SevenNet-0 (machine-learned potential) predicts that In3Al2SbTe6 (C2/m, No. 12) has a polycrystalline shear modulus in the Voigt-Reuss-Hill approximation of 15.01 GPa, a Young's modulus (Voigt–Reuss–Hill average) of 38.87 GPa, an ω_max(Γ) of the simulation cell of 208.8 1/cm, an excess enthalpy over a mechanical mixture of R-3m InSbTe2 and R-3m InAlTe2 of 1.959 meV/atom, a Voigt-Reuss-Hill Poisson ratio ν_VRH of 0.294 and a polycrystalline longitudinal elastic wave velocity v_l of 2.993 km s⁻¹.